Calculated properties

Calculations on ruthenium interstitial in amorphous TiO$_{2}$ (in charge state 0, mean value across supercells) with r²SCAN (remark: a learned potential made the glass; a saddle is unconfirmed) yield a distortion energy of the amorphous matrix at the saddle point for migration of 1.65 eV.
With r²SCAN, we obtain for ruthenium interstitial in amorphous La$_{2}$O$_{3}$ (in charge state +2, mean value across supercells) (remark: a learned potential made the glass; a saddle is unconfirmed) a distortion energy of the amorphous matrix at the saddle point for migration of 3.34 eV.